First-principles data

Calculations on the gas-phase reaction Si(CH3)3(NHSi(CH3)3) + cyclo[NHSiH2NHSiH2] → Si(CH3)3(NHSiH2NHSiH2NHSi(CH3)3) (second reactant: a molecular model of a silazane ring of two Si; surface modeled: silicon nitride) with ωB97M-V//ωB97X-D3(BJ) yield a Eckart tunneling factor at the highest transition state (100 °C) of 1, a Eckart tunneling factor at the highest transition state (200 °C) of 1, a Eckart tunneling factor at the highest transition state (300 °C) of 1 and a Eckart tunneling factor at the highest transition state (400 °C) of 1.
With HSE06 on r2SCAN geometries, we obtain for an O atom (bonded to 1 In and 2 Ga; 3.46 Å from the defect) at interstitial H (charge -1; as H on metal; nearest metals Ga at 1.7 Å, Ga at 2.2 Å, In at 2.3 Å, In at 2.9 Å and Ga at 3.1 Å) in a-InGaO (In:Ga = 1:1) (remark: such values missed their lab check; a learned potential made the glass; usually not the lowest form at this charge; includes a lasting rearrangement of the glass) a quadrupole coupling C_Q of ¹⁷O of 3.26 MHz.
Calculations on the Na interstitial defect in hydrogenated a-C with 36 at.% H (average of the lowest-energy sites of the cells) with HSE06 on r2SCAN geometries (remark: not checked against measurements; the glass is a bond-switching model) yield a transition level above valence band (+1/0) of 2.07 eV.
With a mean-field microkinetic model on optB88-vdW//rev-vdW-DF2 (worse than guessing on published processes), we obtain for thermal ALD of TiSi2 on Si-terminated C49-TiSi2(021) (axes a < c < b) from TiI4, then SiH2I2 (doses: 10 Pa for 2 s then 100 Pa for 10 s, with 5 s purges) (remark: this model missed its lab check; no growth of TiSi2; that may be false, as this functional puts deposition too far uphill) a net Si growth per cycle (400 °C) of -0.11 atoms/nm² and a net Ti growth per cycle (400 °C) of -0.057 atoms/nm².
Calculations on a freestanding (010)-oriented monoclinic HfO2 (P21/c) thin film with a thickness of 6 cation layers (adsorbate density 1 H2O/26 Å² on each face) with r2SCAN+rVV10 (remark: not checked against measurements; sensitive to the arrangement of H; the k-mesh can miss a band edge) yield an electron affinity (from the bulk band edge, face with the higher vacuum level) of 2.56 eV and an electron affinity (from the bulk band edge, face with the lower vacuum level) of 2.27 eV.
Calculations on a Ga atom (bonded to 4 O; 3.67 Å from the defect) at interstitial H (charge +1; as a hydroxyl; nearest metals Zn at 2.5 Å, Zn at 2.5 Å, Zn at 2.5 Å, Ga at 3.2 Å and Ga at 3.2 Å) in a-InGaZnO (In:Ga:Zn = 1:2:1) with DFT-r2SCAN (remark: such values missed their lab check; a learned potential made the glass; the sign means little, as η is near 1) yield a quadrupole coupling C_Q of ⁷¹Ga of 12.4 MHz and a field-gradient asymmetry η of 0.94.
Calculations on the gas-phase dissociation MoPhCl5 → MoCl5 + Ph with PBE0-D3(BJ)//ωB97X-D3(BJ) (remark: not checked against measurements) yield a bond dissociation energy at 0 K of 0.74 eV.
With r2SCAN+rVV10//rev-vdW-DF2, we obtain for the decomposition of surface-bound SiSiSi to surface-bound Si2 and silicon adatom on Ir(211) (remark: the same calculation in rev-vdW-DF2 missed its lab check; an adsorbate's atoms are at most weakly bonded to each other; the barrier may be too low, as DFT didn't follow the whole path) an activation barrier from the adsorbed reactant of 0.66 eV.
Calculations on the inelastic electron–P2H4 collision yielding the cation PH2⁺ and the anion PH2⁻ in the gas phase (parent molecule: diphosphane) with r2SCAN-D4//ωB97X-D3(BJ) (remark: not checked against measurements) yield a thermochemical threshold energy at 0 K of 11.30 eV.
With r2SCAN+rVV10, we obtain for F atom adsorbed on bare GaSb(110) (adsorbate loading of 0.63 per nm²) (remark: a self-trapped state could be lower; the gap nearly closes, so it's sensitive to the cell and method) a nonlocal dispersion term of the adsorption energy of -0.04 eV, a zero-point energy change on adsorption of 0.05 eV and a highest harmonic wavenumber of the adsorbate of 596 cm-1.
With ωB97M-V/C-PCM//B3LYP-D4, we obtain for the aqueous cleavage of the Si-C bond of Si(OH)3-CH2SiH3 (a cluster model of SiC or SiCO) by HF with H3O⁺ (3 further explicit waters, etchant at 1 mol/L, its parts already together, dissociative path) (remark: this method missed its lab check) a Gibbs energy barrier at 25 °C (largest rise from the reactants or any minimum reached first) of 151.6 kJ/mol and a log10 of the Eyring rate per bond in s⁻¹ (25 °C, 1 mol/L of preassociated etchant) of -13.8.
With rev-vdW-DF2 with spin-orbit coupling, we obtain for a 3-layer stack of MoSi2N4 in AbBcBbA CaAbAaC AbBcBbA stacking (bottom-up stacking notation, uppercase anions) (remark: not checked against measurements) a mean electrostatic potential at layer 2's atoms minus layer 1's (from the bottom) of -128.4 mV and a mean electrostatic potential at layer 3's atoms minus layer 2's (from the bottom) of 128.4 mV.
Calculations on an O atom (neighbours Zn at 1.99 Å (which has 4 O), In at 2.06 Å (5 O), In at 2.18 Å (6 O); 2.84 Å from the defect) at an O vacancy holding one H (charge -1; as H on metal; the missing O was bonded to 2 In and 2 Zn; nearest metals Zn at 1.5 Å, In at 2.1 Å, In at 2.2 Å, Zn at 2.4 Å and In at 3.4 Å) in a-InGaZnO (In:Ga:Zn = 2:1:1) with LAK ΔSCF on r2SCAN geometries (remark: not checked against measurements; a learned potential made the glass; it may ionize in a larger cell; metals trap two of the electrons, and in HSE06 such forms are almost never as stable as charge +1; without the cell's charged background, about 0.2 eV higher per unit of positive charge) yield a core-level O 1s binding-energy shift (relative to its element's mean in the defect-free film) of -0.89 eV.
With rev-vdW-DF2, we obtain for Pd(111) with one top-layer Pd atom replaced by P a height of P above the clean surface's top atoms of -0.42 Å, a displacement of P from the lattice site of 0.54 Å, a distance from P to the nearest Pd of 2.33 Å, a Bader charge of P of 0.18 e and a largest displacement of a host atom of 0.25 Å.
Calculations on C substitutional at the Se site of freestanding single-layer 2H-MoSe2 with dielectric-dependent range-separated hybrid r2SCAN (remark: a charge is only barely stable; such values missed their lab check) yield a transition level above valence band (+1/0) of 0.05 eV, a transition level below conduction band (+1/0) of 2.39 eV and a transition level relative to the vacuum level (+1/0) of -5.94 eV.
With r2SCAN + defect scattering theory, we obtain for the point defect Re_{Si} in moly disilicide (MoSi2) (I4/mmm) (remark: not checked against measurements; only the initial slope, as a whole at.% may add far less; may not be converged with the cell's size; spin-orbit coupling would change it) a residual resistivity in the dilute limit (averaged over directions) of 112 μΩ cm per at.%, a residual resistivity in the dilute limit (along a) of 113 μΩ cm per at.% and a residual resistivity in the dilute limit (along c) of 111 μΩ cm per at.%.